Computed values

According to PET-MAD-S 1.6+D3(BJ) (machine-learned potential), Ca2Al2S5 (space group P-3m1) has an elastic stiffness constant C44 of 19.55 GPa and a Voigt-Reuss-Hill Poisson ratio ν_VRH of 0.263.

At the PET-OMAD-S (machine-learned potential) level, Mg6LaSc (space group P4/mmm) shows an elastic stiffness constant C44 of 34.61 GPa, a Voigt-Reuss-Hill Poisson ratio ν_VRH of 0.275, a polycrystalline longitudinal elastic wave velocity v_l of 4.746 km/s, a speed of sound (shear waves, polycrystal) of 2.645 km/s and a Debye temperature derived from elastic moduli of 303.5 K.

At the PET-OMAD-S (machine-learned potential) level, Rh3Zn2As (space group P-3m1) shows an elastic stiffness constant C44 of 50.40 GPa, a Voigt-Reuss-Hill Poisson ratio ν_VRH of 0.364, a polycrystalline longitudinal elastic wave velocity v_l of 4.987 km/s, a speed of sound (shear waves, polycrystal) of 2.308 km/s and a Debye temperature derived from elastic moduli of 326.1 K.

According to DFT (r2SCAN), Rb3SbSeTe3 (space group R3m) has an elastic stiffness constant C44 of 5.30 GPa.

At the MACE-MPA-0 (machine-learned potential) level, HgMg3S2Te2 (space group R3m) shows an elastic stiffness constant C44 of 13.06 GPa, a Voigt-Reuss-Hill Poisson ratio ν_VRH of 0.348, a polycrystalline longitudinal elastic wave velocity v_l of 3.813 km/s, a speed of sound (shear waves, polycrystal) of 1.839 km/s and a Debye temperature derived from elastic moduli of 199.4 K.

According to vdW-DF2, Ca2AlNbO6 (space group Fm-3m) has an elastic stiffness constant C44 of 98.88 GPa, a Voigt-Reuss-Hill Poisson ratio ν_VRH of 0.258, a polycrystalline longitudinal elastic wave velocity v_l of 8.449 km/s, a speed of sound (shear waves, polycrystal) of 4.826 km/s and a Debye temperature derived from elastic moduli of 698.5 K.

According to MACE-MPA-0 (machine-learned potential), Sr3Nb2TiO9 (space group P-3m1) has an elastic stiffness constant C44 of 97.93 GPa, a Voigt-Reuss-Hill Poisson ratio ν_VRH of 0.288, a polycrystalline longitudinal elastic wave velocity v_l of 7.237 km/s, a speed of sound (shear waves, polycrystal) of 3.951 km/s and a Debye temperature derived from elastic moduli of 555.6 K.

At the PET-OMat-S (machine-learned potential) level, Eu6Pt2Au (space group P-31m) shows an elastic stiffness constant C44 of 17.85 GPa, a Voigt-Reuss-Hill Poisson ratio ν_VRH of 0.302, a polycrystalline longitudinal elastic wave velocity v_l of 2.501 km/s, a speed of sound (shear waves, polycrystal) of 1.332 km/s and a Debye temperature derived from elastic moduli of 134.5 K.

At the MACE-MPA-0 (machine-learned potential) level, Hf2ZrNbO8 (space group P-42m) shows an elastic stiffness constant C44 of 18.09 GPa, a Voigt-Reuss-Hill Poisson ratio ν_VRH of 0.420, a polycrystalline longitudinal elastic wave velocity v_l of 5.771 km/s, a speed of sound (shear waves, polycrystal) of 2.139 km/s and a Debye temperature derived from elastic moduli of 322.5 K.

At the MACE-MPA-0 (machine-learned potential) level, YTi3N4 (space group P63/mmc) shows an elastic stiffness constant C44 of 157.7 GPa, a Voigt-Reuss-Hill Poisson ratio ν_VRH of 0.236, a polycrystalline longitudinal elastic wave velocity v_l of 8.805 km/s, a speed of sound (shear waves, polycrystal) of 5.176 km/s and a Debye temperature derived from elastic moduli of 777.5 K.

According to PET-OMat-S (machine-learned potential), Ta7TiAu4 (space group I4mm) has an elastic stiffness constant C44 of 69.94 GPa, a Voigt-Reuss-Hill Poisson ratio ν_VRH of 0.357, a polycrystalline longitudinal elastic wave velocity v_l of 3.965 km/s, a speed of sound (shear waves, polycrystal) of 1.868 km/s and a Debye temperature derived from elastic moduli of 239.6 K.

According to PET-OMat-S (machine-learned potential), Cu4Ru2NiAl9 (space group P4mm) has an elastic stiffness constant C44 of 50.32 GPa, a Voigt-Reuss-Hill Poisson ratio ν_VRH of 0.396, a polycrystalline longitudinal elastic wave velocity v_l of 5.347 km/s, a speed of sound (shear waves, polycrystal) of 2.221 km/s and a Debye temperature derived from elastic moduli of 313.8 K.

According to PET-OMat-S (machine-learned potential), Gd3YCd12 (space group P-6m2) has an elastic stiffness constant C44 of 21.59 GPa, a Voigt-Reuss-Hill Poisson ratio ν_VRH of 0.328, a polycrystalline longitudinal elastic wave velocity v_l of 3.140 km/s, a speed of sound (shear waves, polycrystal) of 1.590 km/s and a Debye temperature derived from elastic moduli of 182.8 K.

At the EAM (force field) level, Co2PtPd (space group P4/mmm) shows an elastic stiffness constant C44 of 96.69 GPa, a Voigt-Reuss-Hill Poisson ratio ν_VRH of 0.358, a polycrystalline longitudinal elastic wave velocity v_l of 4.699 km/s, a speed of sound (shear waves, polycrystal) of 2.209 km/s and a Debye temperature derived from elastic moduli of 314.8 K.

At the PET-OMAD-S (machine-learned potential) level, Cd2PtSSe2 (space group P-3m1) shows an elastic stiffness constant C44 of 26.13 GPa, a Voigt-Reuss-Hill Poisson ratio ν_VRH of 0.346, a polycrystalline longitudinal elastic wave velocity v_l of 3.727 km/s, a speed of sound (shear waves, polycrystal) of 1.810 km/s and a Debye temperature derived from elastic moduli of 223.2 K.

At the PET-OMat-S (machine-learned potential) level, Ta4Mo2C3 (space group P3m1) shows an elastic stiffness constant C44 of 92.17 GPa, a Voigt-Reuss-Hill Poisson ratio ν_VRH of 0.297, a polycrystalline longitudinal elastic wave velocity v_l of 5.541 km/s, a speed of sound (shear waves, polycrystal) of 2.979 km/s and a Debye temperature derived from elastic moduli of 415.9 K.

At the MACE-MPA-0 (machine-learned potential) level, MgCdY6Zn4 (space group P4/mmm) shows an elastic stiffness constant C44 of 40.70 GPa, a Voigt-Reuss-Hill Poisson ratio ν_VRH of 0.272, a polycrystalline longitudinal elastic wave velocity v_l of 4.082 km/s, a speed of sound (shear waves, polycrystal) of 2.284 km/s and a Debye temperature derived from elastic moduli of 261.5 K.

At the PET-OMat-S (machine-learned potential) level, Hf3Zr3PtCu (space group R3) shows an elastic stiffness constant C44 of 53.73 GPa, a Voigt-Reuss-Hill Poisson ratio ν_VRH of 0.363, a polycrystalline longitudinal elastic wave velocity v_l of 3.798 km/s, a speed of sound (shear waves, polycrystal) of 1.759 km/s and a Debye temperature derived from elastic moduli of 217.4 K.

At the PET-MAD-S 1.6 (machine-learned potential) level, Sc2In3AlN6 (space group P3m1) shows an elastic stiffness constant C44 of 111.3 GPa, a Voigt-Reuss-Hill Poisson ratio ν_VRH of 0.252, a polycrystalline longitudinal elastic wave velocity v_l of 7.463 km/s, a speed of sound (shear waves, polycrystal) of 4.296 km/s and a Debye temperature derived from elastic moduli of 631.1 K.

At the SevenNet-l3i5 (machine-learned potential) level, Zr2CoAs2 (space group P63/mmc) shows an elastic stiffness constant C44 of 72.05 GPa, a Voigt-Reuss-Hill Poisson ratio ν_VRH of 0.343, a polycrystalline longitudinal elastic wave velocity v_l of 5.517 km/s, a speed of sound (shear waves, polycrystal) of 2.699 km/s and a Debye temperature derived from elastic moduli of 346.4 K.

According to PET-OMat-S (machine-learned potential), FeAuPdMn (space group I-4m2) has an elastic stiffness constant C44 of 74.42 GPa, a Voigt-Reuss-Hill Poisson ratio ν_VRH of 0.178, a polycrystalline longitudinal elastic wave velocity v_l of 3.472 km/s, a speed of sound (shear waves, polycrystal) of 2.174 km/s and a Debye temperature derived from elastic moduli of 290.7 K.

According to MACE-MPA-0 (machine-learned potential), Ni8Li (space group I4/mmm) has an elastic stiffness constant C44 of 113.6 GPa, a Voigt-Reuss-Hill Poisson ratio ν_VRH of 0.300, a polycrystalline longitudinal elastic wave velocity v_l of 5.759 km/s, a speed of sound (shear waves, polycrystal) of 3.077 km/s and a Debye temperature derived from elastic moduli of 460.4 K.

At the PET-MAD-S 1.6 (machine-learned potential) level, PdPbF6 (space group R-3m) shows an elastic stiffness constant C44 of 27.24 GPa, a Voigt-Reuss-Hill Poisson ratio ν_VRH of 0.352, a polycrystalline longitudinal elastic wave velocity v_l of 3.779 km/s, a speed of sound (shear waves, polycrystal) of 1.804 km/s and a Debye temperature derived from elastic moduli of 254.1 K.

According to PET-MAD-S 1.6 (machine-learned potential), MoInO2 (space group R-3m) has an elastic stiffness constant C44 of 50.57 GPa, a Voigt-Reuss-Hill Poisson ratio ν_VRH of 0.315, a polycrystalline longitudinal elastic wave velocity v_l of 5.420 km/s, a speed of sound (shear waves, polycrystal) of 2.815 km/s and a Debye temperature derived from elastic moduli of 399.1 K.

According to PET-OMat-S (machine-learned potential), Rh2CoRuAl4 (space group R-3m) has an elastic stiffness constant C44 of 105.4 GPa, a Voigt-Reuss-Hill Poisson ratio ν_VRH of 0.256, a polycrystalline longitudinal elastic wave velocity v_l of 6.651 km/s, a speed of sound (shear waves, polycrystal) of 3.811 km/s and a Debye temperature derived from elastic moduli of 535.4 K.

According to PET-OMat-S (machine-learned potential), InGa3SbAs3 (space group P3m1) has an elastic stiffness constant C44 of 23.12 GPa, a Voigt-Reuss-Hill Poisson ratio ν_VRH of 0.265, a H_V (empirical estimate) of 4.265 GPa, a polycrystalline longitudinal elastic wave velocity v_l of 4.127 km/s, a speed of sound (shear waves, polycrystal) of 2.334 km/s and a Debye temperature derived from elastic moduli of 258.1 K.

At the SevenNet-0 (machine-learned potential) level, Be3HgZn3Se7 (space group R3m) shows an elastic stiffness constant C44 of 23.45 GPa, a Voigt-Reuss-Hill Poisson ratio ν_VRH of 0.322, a polycrystalline longitudinal elastic wave velocity v_l of 4.349 km/s, a speed of sound (shear waves, polycrystal) of 2.231 km/s and a Debye temperature derived from elastic moduli of 266.2 K.

At the DFT (r2SCAN) level, TiPdPb (space group F-43m) shows an elastic stiffness constant C44 of 48.05 GPa, a Voigt-Reuss-Hill Poisson ratio ν_VRH of 0.346, a polycrystalline longitudinal elastic wave velocity v_l of 4.226 km/s, a speed of sound (shear waves, polycrystal) of 2.050 km/s and a Debye temperature derived from elastic moduli of 250.2 K.

At the PET-OMat-S (machine-learned potential) level, ErIrSi3 (space group I4mm) shows an elastic stiffness constant C44 of 54.05 GPa, a Voigt-Reuss-Hill Poisson ratio ν_VRH of 0.331, a polycrystalline longitudinal elastic wave velocity v_l of 4.757 km/s, a speed of sound (shear waves, polycrystal) of 2.390 km/s and a Debye temperature derived from elastic moduli of 310.0 K.

According to DFT (PBEsol), Fe5GaSi2 (space group I4/mmm) has an elastic stiffness constant C44 of 169.9 GPa, a Voigt-Reuss-Hill Poisson ratio ν_VRH of 0.259, a polycrystalline longitudinal elastic wave velocity v_l of 7.480 km/s, a speed of sound (shear waves, polycrystal) of 4.266 km/s and a Debye temperature derived from elastic moduli of 642.9 K.

At the PET-OMAD-S (machine-learned potential) level, BePb3Te3S (space group R3m) shows an elastic stiffness constant C44 of 2.88 GPa, a Voigt-Reuss-Hill Poisson ratio ν_VRH of 0.398, a polycrystalline longitudinal elastic wave velocity v_l of 2.475 km/s, a speed of sound (shear waves, polycrystal) of 1.020 km/s and a Debye temperature derived from elastic moduli of 106.9 K.

At the DFT (r2SCAN) level, MnNi5Al (space group P4/mmm) (remark: not the ground state; doubtful) shows an elastic stiffness constant C44 of 93.43 GPa, a Voigt-Reuss-Hill Poisson ratio ν_VRH of 0.348, a polycrystalline longitudinal elastic wave velocity v_l of 5.513 km/s, a speed of sound (shear waves, polycrystal) of 2.664 km/s and a Debye temperature derived from elastic moduli of 388.7 K.